According to DFT (PBEsol), Ti₆CN₂ (P-31m, No. 162) has a formation energy of -1.17 eV atom⁻¹.
According to revTPSS, Co₂TiSi₂ (I4/mmm, No. 139) has an electronic density of states near the Fermi level (within about 0.4 eV) of 0.594 states/eV per atom.
At the HSE06 hybrid DFT level, CaNiPdGeSi (P4/nmm, No. 129) (m/n superlattice, m = 1, n = 1) shows an average volume per atom of 16.6 Å³ per atom.
At the r2SCAN meta-GGA level, Ba2Ca2SeSTe2 (Pm) (1 + 1 superlattice) shows a directionally averaged hole effective mass (harmonic mean) of 0.483 m_0.
At the SevenNet-l3i5 (machine-learned potential) level, La2Lu2SiGeO (I4mm) (1 + 1 superlattice) shows a G_Hill of 33.75 GPa, an E_Hill of 90.36 GPa, an ω_max(Γ) of the simulation cell of 301.9 1/cm, a Poisson's ratio (Voigt–Reuss–Hill average) of 0.339, a longitudinal wave velocity of the polycrystalline aggregate of 4.264 km/s and a transverse acoustic velocity v_T in polycrystalline form of 2.105 km/s.
At the SOGGA level, cesium manganese tribromide (CsMnBr₃) (P6₃/mmc, No. 194) (remark: not the ground state) shows a magnetization M of 1.00 μB per atom.
At the r2SCAN meta-GGA level, BaSrCa2Ag2 (Amm2) (1 + 1 superlattice) shows an average volume per atom of 35.6 Å³ per atom.
At the mBEEF level, Pd₃Sn (Pmmn, No. 59) (remark: doubtful: it includes the strain energy of another functional's geometry) shows a formation energy of -0.54 eV atom⁻¹.